DFT results

monoclinic HfO2 (P21/c), Ti on Hf's site next to interstitial N, net spin 1 μB at charge 0 and 0 μB at charge -1 by DD-r²SCAN + one-dimensional multiphonon theory with HSE06 coupling (remark: one charge is never the lowest (negative U); depends on where the coupling is taken; such values missed their lab check badly, and real capture can be far faster) → direct multiphonon electron capture cross-section at room temperature, charge state 0 3e-23 cm²
zinc-blende InP (F-43m), Rh on In's site, net spin 2 μB at charge 0 and 3 μB at charge -1 by DD-r²SCAN + one-dimensional multiphonon theory with HSE06 coupling (remark: the spin is unsure; from an extrapolated curve; other routes probably dominate; such values missed their lab check badly, and real capture can be far faster) → direct MPE hole capture cross section at room temperature (initial charge -1) 2.6e-21 cm²
MgO (Fm-3m), Rh on Mg's site, net spin 0 μB at charge +1 and 1 μB at charge 0 by r²SCAN + one-dimensional multiphonon theory with HSE06 coupling (remark: from an extrapolated curve; other routes probably dominate; depends on where the coupling is taken; such values missed their lab check badly, and real capture can be far faster) → direct multiphonon electron capture cross-section at room temperature, charge state +1 1.2e-15 cm²
beta-silicon nitride, P_Si–Oᵢ pair, net spin 0 μB at charge +1 and 1 μB at charge 0, in a metastable form at charge +1 by HSE06 + one-dimensional multiphonon theory (remark: it has rearranged away from the named sites; the pair isn't bound at some charges; the carrier changes its orbital on the way; one vibration describes it poorly; such values missed their lab check badly, and real capture can be far faster) → direct MPE hole capture cross section at room temperature (initial charge 0) 1.2e-23 cm², direct MPE hole capture cross section at 450 K (initial charge 0) 5.9e-21 cm², hole trapping coefficient at room temperature via direct multiphonon emission, trap charge state 0 prior to capture 1.4e-16 cm³/s, E_a of the hole-capture cross-section σ_p(T) around 300 K (initial charge state q = 0) 0.46 eV
ordered Hf₀.₅Zr₀.₅O₂ (Pc, #7), Va_O–Va_Zr pair, on the O site with 2 Hf + 1 Zr neighbours at a mean 2.11 Å, net spin 1 μB at charge +1 and 0 μB at charge 0, in a metastable form at charge 0 by HSE06 + one-dimensional multiphonon theory (remark: other routes probably dominate; such values missed their lab check badly, and real capture can be far faster) → direct multiphonon electron capture cross-section at room temperature, charge state +1 1.5e-24 cm², direct multiphonon electron capture cross-section at 450 K, charge state +1 5.3e-23 cm², C_n (300 K, direct multiphonon capture, defect charge q = +1 before capture) 1.3e-17 cm³/s
sinoite (disilicon dinitride oxide), N_O center, net spin 1 μB at charge 0 and 0 μB at charge -1 by r²SCAN + one-dimensional multiphonon theory with HSE06 coupling (remark: from an extrapolated curve; other routes probably dominate; near or past the s-wave limit, so it only shows fast capture; such values missed their lab check badly, and real capture can be far faster) → direct MPE hole capture cross section at room temperature (initial charge -1) 1.3e-13 cm²
monoclinic IGZO (InGaZnO₄) (P2/m, #10), Sn_In–Oᵢ pair, with its cations ordered, on the In site with 6 O neighbours at a mean 2.19 Å, net spin 1 μB at charge 0 and 0 μB at charge -1 by HSE06 + one-dimensional multiphonon theory (remark: one charge is never the lowest (negative U); it has rearranged away from the named sites; the pair isn't bound at some charges; the carrier changes its orbital on the way; one vibration describes it poorly; such values missed their lab check badly, and real capture can be far faster) → direct multiphonon electron capture cross-section at room temperature, charge state 0 4.7e-21 cm², direct multiphonon electron capture cross-section at 450 K, charge state 0 1.8e-19 cm², C_n (300 K, direct multiphonon capture, defect charge q = 0 before capture) 1.1e-13 cm³/s, E_a of the electron capture cross section around 300 K, defect initially in charge state 0 0.28 eV
rutile (titanium dioxide), Mo_Ti center, net spin 0 μB at charge +2 and 1 μB at charge +1 by HSE06 + one-dimensional multiphonon theory (remark: depends on the cell's size; the host also self-traps holes; other routes probably dominate; depends on where the coupling is taken; such values missed their lab check badly, and real capture can be far faster) → direct MPE hole capture cross section at room temperature (initial charge +1) 3.1e-21 cm², direct MPE hole capture cross section at 150 K (initial charge +1) 1e-21 cm², direct MPE hole capture cross section at 450 K (initial charge +1) 9.9e-21 cm², hole trapping coefficient at room temperature via direct multiphonon emission, trap charge state +1 prior to capture 2.3e-14 cm³/s, E_a of the hole-capture cross-section σ_p(T) around 300 K (initial charge state q = +1) 0.06 eV
zinc-blende GaP (F-43m), Pd on Ga's site, net spin 3 μB at charge 0 and 2 μB at charge -1 by HISS + one-dimensional multiphonon theory with HSE06 coupling (remark: the spin is unsure; from an extrapolated curve; other routes probably dominate; such values missed their lab check badly, and real capture can be far faster) → direct MPE hole capture cross section at room temperature (initial charge -1) 1.3e-20 cm²
bixbyite indium(III) oxide (Ia3̄, #206), Rh_In center, on the In site with 6 O neighbours at a mean 2.18 Å, net spin 2 μB at charge +2 and 1 μB at charge +1 by r²SCAN + one-dimensional multiphonon theory with HSE06 coupling (remark: the carrier changes its orbital on the way; from an extrapolated curve; other routes probably dominate; such values missed their lab check badly, and real capture can be far faster) → direct multiphonon electron capture cross-section at room temperature, charge state +2 7.7e-19 cm²
4H-silicon carbide (P6₃mc, #186), C-site Cl next to Si-site vanadium, on the quasi-cubic site of C and the quasi-cubic site of Si, net spin 3 μB at charge +1 and 2 μB at charge 0 by HSE06 + one-dimensional multiphonon theory (remark: the spin is unsure; depends on the cell's size; near or past the s-wave limit, so it only shows fast capture; such values missed their lab check badly, and real capture can be far faster) → direct multiphonon electron capture cross-section at room temperature, charge state +1 1.8e-13 cm², direct multiphonon electron capture cross-section at 150 K, charge state +1 3.3e-13 cm², direct multiphonon electron capture cross-section at 450 K, charge state +1 1.3e-13 cm², C_n (300 K, direct multiphonon capture, defect charge q = +1 before capture) 3.5e-06 cm³/s, E_a of the electron capture cross section around 300 K, defect initially in charge state +1 -0.02 eV
wurtzite ZnO (P63mc), P on O's site, net spin 1 μB at charge +4 and 0 μB at charge +3 by DD-r²SCAN + one-dimensional multiphonon theory with HSE06 coupling (remark: it has rearranged away from the named sites; one charge is never the lowest (negative U); the same atoms are lower as another defect; an unsure charge correction; one vibration describes it poorly; from an extrapolated curve; depends on where the coupling is taken; such values missed their lab check badly, and real capture can be far faster) → direct multiphonon electron capture cross-section at room temperature, charge state +4 9.3e-16 cm²
tetragonal STO, Au_Ti center, net spin 1 μB at charge 0 and 0 μB at charge -1 by r²SCAN + one-dimensional multiphonon theory with HSE06 coupling (remark: one charge is never the lowest (negative U); depends on the cell's size; may include a distortion of the host itself; other routes probably dominate; near or past the s-wave limit, so it only shows fast capture; depends on where the coupling is taken; such values missed their lab check badly, and real capture can be far faster) → direct MPE hole capture cross section at room temperature (initial charge -1) 1.7e-14 cm²
alpha-Al2O3 (R-3c), C on Al's site next to a vacancy of O, net spin 2 μB at charge -1 and 1 μB at charge -2 by r²SCAN + one-dimensional multiphonon theory with HSE06 coupling (remark: the same atoms are lower as another defect; it has rearranged away from the named sites; from an extrapolated curve; other routes probably dominate; such values missed their lab check badly, and real capture can be far faster) → direct MPE hole capture cross section at room temperature (initial charge -2) 1.2e-19 cm²
silicon (Si), Ge_Si–Siᵢ pair, net spin 0 μB at charge +2 and 1 μB at charge +1 by HSE06 + one-dimensional multiphonon theory (remark: one charge is never the lowest (negative U); from an extrapolated curve; near or past the s-wave limit, so it only shows fast capture; such values missed their lab check badly, and real capture can be far faster) → direct multiphonon electron capture cross-section at room temperature, charge state +2 1.2e-13 cm², direct multiphonon electron capture cross-section at 150 K, charge state +2 4.8e-14 cm², direct multiphonon electron capture cross-section at 450 K, charge state +2 1.8e-13 cm², C_n (300 K, direct multiphonon capture, defect charge q = +2 before capture) 2.4e-06 cm³/s, E_a of the electron capture cross section around 300 K, defect initially in charge state +2 0.03 eV
rhombohedral LaAlO3 (R-3c), N on O's site, net spin 2 μB at charge +1 and 1 μB at charge 0 by HISS + one-dimensional multiphonon theory with HSE06 coupling (remark: one charge is never the lowest (negative U); the spin is unsure; such values missed their lab check badly, and real capture can be far faster) → direct MPE hole capture cross section at room temperature (initial charge 0) 3.2e-17 cm²
gallium nitride (GaN), Ca_Ga–Va_Ga pair, net spin 0 μB at charge 0 and 1 μB at charge -1 by HSE06 + one-dimensional multiphonon theory (remark: such values missed their lab check badly, and real capture can be far faster) → direct multiphonon electron capture cross-section at room temperature, charge state 0 1.9e-15 cm², direct multiphonon electron capture cross-section at 150 K, charge state 0 1.8e-15 cm², direct multiphonon electron capture cross-section at 450 K, charge state 0 2.1e-15 cm², C_n (300 K, direct multiphonon capture, defect charge q = 0 before capture) 4.9e-08 cm³/s, E_a of the electron capture cross section around 300 K, defect initially in charge state 0 0.01 eV
gallium arsenide (GaAs), Va_As–Hᵢ pair, net spin 0 μB at charge +2 and 1 μB at charge +1, in a metastable form at charge +1 by HSE06 + one-dimensional multiphonon theory (remark: one charge is never the lowest (negative U); one vibration describes it poorly; such values missed their lab check badly, and real capture can be far faster) → direct multiphonon electron capture cross-section at room temperature, charge state +2 1.2e-14 cm², direct multiphonon electron capture cross-section at 150 K, charge state +2 1e-14 cm², direct multiphonon electron capture cross-section at 450 K, charge state +2 1.4e-14 cm², C_n (300 K, direct multiphonon capture, defect charge q = +2 before capture) 5.7e-07 cm³/s, E_a of the electron capture cross section around 300 K, defect initially in charge state +2 0.01 eV, direct MPE hole capture cross section at room temperature (initial charge +1) 4.9e-16 cm²
CuAu-I ordered InGaAs2 (P-4m2), Cr on Ga's site, net spin 3 μB at charge 0 and 4 μB at charge -1 by DD-r²SCAN + one-dimensional multiphonon theory with HSE06 coupling (remark: from an extrapolated curve; other routes probably dominate; such values missed their lab check badly, and real capture can be far faster) → direct MPE hole capture cross section at room temperature (initial charge -1) 5.1e-17 cm²
aluminum nitride (AlN), Zn_Al–Va_N pair, net spin 0 μB at charge 0 and 1 μB at charge -1 by HISS + one-dimensional multiphonon theory with HSE06 coupling (remark: from an extrapolated curve; such values missed their lab check badly, and real capture can be far faster) → direct multiphonon electron capture cross-section at room temperature, charge state 0 1e-15 cm²
α-quartz SiO2 (P3221), P on Si's site next to interstitial O, net spin 0 μB at charge +1 and 1 μB at charge 0, in a metastable form at charge 0 by DD-r²SCAN + one-dimensional multiphonon theory with HSE06 coupling (remark: a lower electronic state was found; one vibration describes it poorly; from an extrapolated curve; such values missed their lab check badly, and real capture can be far faster) → direct multiphonon electron capture cross-section at room temperature, charge state +1 1.2e-14 cm²
fluorite cerium dioxide, Sc_Ce center, net spin 1 μB at charge 0 and 0 μB at charge -1 by HSE06 + one-dimensional multiphonon theory (remark: from an extrapolated curve; such values missed their lab check badly, and real capture can be far faster) → direct multiphonon electron capture cross-section at room temperature, charge state 0 5.4e-20 cm², direct multiphonon electron capture cross-section at 150 K, charge state 0 4.9e-21 cm², direct multiphonon electron capture cross-section at 450 K, charge state 0 2.8e-19 cm², C_n (300 K, direct multiphonon capture, defect charge q = 0 before capture) 3.1e-13 cm³/s, E_a of the electron capture cross section around 300 K, defect initially in charge state 0 0.11 eV
germanium (Ge), As_Ge–P_Ge pair, net spin 1 μB at charge +1 and 0 μB at charge 0, in a metastable form at charge 0 by r²SCAN + one-dimensional multiphonon theory with HSE06 coupling (remark: the pair isn't bound at some charges; from an extrapolated curve; other routes probably dominate; such values missed their lab check badly, and real capture can be far faster) → direct multiphonon electron capture cross-section at room temperature, charge state +1 3.2e-14 cm²
zinc selenide (ZnSe), Va_Zn center, net spin 1 μB at charge +1 and 0 μB at charge 0 by HISS + one-dimensional multiphonon theory with HSE06 coupling (remark: the same atoms are lower as another defect; from an extrapolated curve; near or past the s-wave limit, so it only shows fast capture; such values missed their lab check badly, and real capture can be far faster) → direct MPE hole capture cross section at room temperature (initial charge 0) 1.1e-13 cm²